Calculated properties

We ran r²SCAN with spin–orbit coupling on Sr2MgWN4 in Pmmn, #59 and found that its valence-band spin splitting is 0.00 meV, its k-linear spin-splitting coefficient of the valence band is 0.00 eV Å, its spin splitting of the conduction band is 0.00 meV and its spin-splitting coefficient α for conduction electrons is 0.00 eV Å.

When CsNaPtSb2 in Cmcm, #63 is calculated with r²SCAN with spin–orbit coupling, the valence-band spin splitting is 0.00 meV, the k-linear spin-splitting coefficient of the valence band is 0.00 eV Å, the spin splitting of the conduction band is 0.00 meV and the spin-splitting coefficient α for conduction electrons is 0.00 eV Å.